LDA gives a neutral vacant scandium site in Sc₆ZrS₈ (Fm3̄m, No. 225) (30-atom cell, chemical potentials of the pure elements) (remark: doubtful: it includes the strain energy of another functional's geometry) a defect formation energy of 2.48 eV.